First-principles data

HSE06 predicts that Mg2ZnCd2HgTe6 (space group Cm, #8) has an average distance d_avg from Mg to the 4 nearest atoms of 2.798 Å and an average distance d_avg from Zn to the 4 nearest atoms of 2.702 Å.
HSE06 gives Cd6MgZnS6Se2 (space group Fmm2) an average distance d_avg from Mg to the 4 nearest atoms of 2.473 Å.